orthorhombic HfCoSi2 (hafnium cobalt silicide) in Pmmm, on the lattice of HfTiSi2; PBEsol; mean distance to the nearest neighbour: 2.682 Å; mean distance from the Co site to its 12 nearest neighbours: 2.811 Å
orthorhombic GeSiCSn in Pmn2_1, +3% uniaxial strain along [100], other dimensions held; PBEsol; mean distance to the nearest neighbour: 2.149 Å; shortest distance from Si to its first shell of neighbours: 1.870 Å; longest distance from Si to its first shell of neighbours: 1.904 Å
TaNbV2O10 in P4, +3.38% shear strain between [100] and [001]; PBEsol; mean distance to the nearest neighbour: 1.738 Å; shortest distance from Ta to its first shell of neighbours: 1.834 Å; longest distance from Ta to its first shell of neighbours: 2.169 Å
hexagonal ScC2 (scandium carbide) in P6/mmm, on the lattice of ScB2; PBEsol; mean distance to the nearest neighbour: 2.041 Å; mean distance from the C site to its 3 nearest neighbours: 1.806 Å
orthorhombic Ti-Mo-Al compound Ti3Mo3Al4 in Amm2, +2.25% shear strain between [001] and [100]; PBEsol; mean distance to the nearest neighbour: 2.533 Å; shortest distance from Ti to its first shell of neighbours: 2.544 Å; longest distance from Ti to its first shell of neighbours: 3.345 Å
hexagonal manganese(II) sulfide in P6_3/mmc, -3.6% uniaxial strain along [0001], other dimensions held; PBE; mean distance to the nearest neighbour: 2.496 Å; shortest distance from Mn to its first shell of neighbours: 2.496 Å; longest distance from Mn to its first shell of neighbours: 2.496 Å
orthorhombic Al3P2As in Imm2, +2.4% biaxial strain in the (001) plane, other dimensions held; LDA; mean distance to the nearest neighbour: 2.406 Å; shortest distance from P to its first shell of neighbours: 2.394 Å; longest distance from P to its first shell of neighbours: 2.406 Å
rhombohedral ordered Mg0.5Zn0.5GeO3 in R3, on the lattice of MgZnSi2O6; PBEsol; mean distance to the nearest neighbour: 1.845 Å; mean distance from the Ge site to its 6 nearest neighbours: 1.864 Å
trigonal manganese trichloride in P3_212; rVV10 (remark: not the ground state); mean distance to the nearest neighbour: 2.302 Å; lattice constant a: 6.090 Å; mean distance from the Mn site to its 6 nearest neighbours: 2.414 Å
MoHfS4 (molybdenum hafnium sulfide), free-standing 2D crystal; PBE; mean distance to the nearest neighbour: 2.461 Å; height between the outermost atoms: 3.171 Å; lattice constant a: 3.334 Å; lattice constant b: 5.900 Å; mean distance from the Hf site to its 6 nearest neighbours: 2.547 Å
tetragonal Al-Cu compound AlCu in P4/mmm, -2.25% uniaxial strain along [110], other dimensions held; PBEsol; mean distance to the nearest neighbour: 2.557 Å; shortest distance from Al to its first shell of neighbours: 2.557 Å; longest distance from Al to its first shell of neighbours: 2.761 Å
indium monotelluride, free-standing 2D crystal, +2% biaxial strain in its plane; PBE; mean distance to the nearest neighbour: 2.866 Å; height between the outermost atoms: 5.514 Å; shortest distance from Te to its first shell of neighbours: 2.906 Å; longest distance from Te to its first shell of neighbours: 2.906 Å
BaCaGa2Bi2 in P2/m, +2.4% uniaxial strain along [100], other dimensions held; PBEsol; mean distance to the nearest neighbour: 2.893 Å; shortest distance from Ba to its first shell of neighbours: 3.691 Å; longest distance from Ba to its first shell of neighbours: 3.741 Å
anatase-type stannic oxide in I4_1/amd; PBE (remark: doubtful); mean distance to the nearest neighbour: 2.087 Å; lattice constant c: 10.38 Å
RuSi in P213, on the lattice of CoSi; r2SCAN; mean distance to the nearest neighbour: 2.271 Å; mean distance from the Ru site to its 13 nearest neighbours: 2.508 Å
Cd2SeTe in R-3m, +3% shear strain between [1-100] and [0001]; r2SCAN; mean distance to the nearest neighbour: 2.873 Å; shortest distance from Se to its first shell of neighbours: 2.840 Å; longest distance from Se to its first shell of neighbours: 2.903 Å
rhombohedral Pd-Ni compound PdNi in R-3m, +1.5% biaxial strain in the (0001) plane, other dimensions held; PBE; mean distance to the nearest neighbour: 2.643 Å; shortest distance from Pd to its first shell of neighbours: 2.643 Å; longest distance from Pd to its first shell of neighbours: 2.739 Å
PbZn5SeTe5 in P3m1, on the lattice of CdZn5SeTe5; PBEsol; mean distance to the nearest neighbour: 2.586 Å; mean distance from the Pb site to its 4 nearest neighbours: 3.022 Å
monoclinic ordered Sc0.25Ga0.25Al0.5N in Pm, +3.6% shear strain between [001] and [010]; PBE; mean distance to the nearest neighbour: 1.928 Å; shortest distance from Ga to its first shell of neighbours: 1.928 Å; longest distance from Ga to its first shell of neighbours: 1.998 Å
cubic MnCoNiGe (manganese cobalt nickel germanide) in F-43m, on the lattice of MnRhNiGe; PBEsol; mean distance to the nearest neighbour: 2.551 Å; mean distance from the Co site to its 8 nearest neighbours: 2.551 Å
monoclinic MgZn2S3 (magnesium zinc sulfide) in Cc, +5.4% shear strain between [001] and [010]; LDA; mean distance to the nearest neighbour: 2.313 Å; shortest distance from Zn to its first shell of neighbours: 2.290 Å; longest distance from Zn to its first shell of neighbours: 2.320 Å
SnSi4Ge5 in R3m, +2% biaxial strain in the (11-20) plane, other dimensions held; PBE; mean distance to the nearest neighbour: 2.481 Å; shortest distance from Sn to its first shell of neighbours: 2.603 Å; longest distance from Sn to its first shell of neighbours: 2.664 Å
tetragonal Lu2MnAlO6 (lutetium manganese aluminum oxide) in P4/mmm, on the lattice of La2MnAlO6; LDA; mean distance to the nearest neighbour: 2.028 Å; mean distance from the Lu site to its 12 nearest neighbours: 2.658 Å
ordered InSbS1.5Te1.5, free-standing 2D crystal; PBEsol; mean distance to the nearest neighbour: 2.704 Å; height between the outermost atoms: 7.184 Å; lattice constant a: 4.021 Å; lattice constant b: 6.918 Å; mean distance from the In site to its 6 nearest neighbours: 2.815 Å
orthorhombic ordered In0.5Ga0.5Se0.25Te0.75 in Fmm2, +4.5% uniaxial strain along [010], other dimensions held; PBE; mean distance to the nearest neighbour: 2.771 Å; shortest distance from Te to its first shell of neighbours: 2.687 Å; longest distance from Te to its first shell of neighbours: 2.691 Å
cubic rubidium cadmium trifluoride, +0.75% shear strain between [001] and [110]; PBEsol; mean distance to the nearest neighbour: 2.392 Å; shortest distance from Rb to its first shell of neighbours: 3.118 Å; longest distance from Rb to its first shell of neighbours: 3.135 Å
Li5Nb4O8 in F-43m; PBE (remark: doubtful: the cells may differ in a second way, such as a distortion that only some of them made, so their differences needn't come from the stated change); mean distance to the nearest neighbour: 1.978 Å; lattice constant a: 8.662 Å; mean distance from the Nb site to its 6 nearest neighbours: 2.196 Å
FeCoNi2B4 in Pmm2, +4.5% shear strain between [100] and [010]; PBE; mean distance to the nearest neighbour: 1.952 Å; shortest distance from Fe to its first shell of neighbours: 2.077 Å; longest distance from Fe to its first shell of neighbours: 2.191 Å
cubic Sr-Bi compound SrBi3 in Pm-3m, on the lattice of CaBi3; PBEsol; mean distance to the nearest neighbour: 3.477 Å; mean distance from the Sr site to its 12 nearest neighbours: 3.477 Å
monoclinic FeCoB (iron cobalt boride) in Cm, +1.6% uniaxial strain along [010], other dimensions held; PBEsol; mean distance to the nearest neighbour: 2.104 Å; shortest distance from B to its first shell of neighbours: 2.049 Å; longest distance from B to its first shell of neighbours: 2.162 Å
hexagonal ordered W0.25Mo0.75SeTe in P-6m2, +2% biaxial strain in the (0001) plane, other dimensions held; rev-vdW-DF2; mean distance to the nearest neighbour: 2.641 Å; shortest distance from Se to its first shell of neighbours: 2.573 Å; longest distance from Se to its first shell of neighbours: 2.582 Å
SnZrSSe3, sheet; r2SCAN; mean distance to the nearest neighbour: 2.605 Å; height between the outermost atoms: 3.107 Å; lattice constant a: 3.767 Å; lattice constant b: 6.703 Å; mean distance from the Zr site to its 6 nearest neighbours: 2.677 Å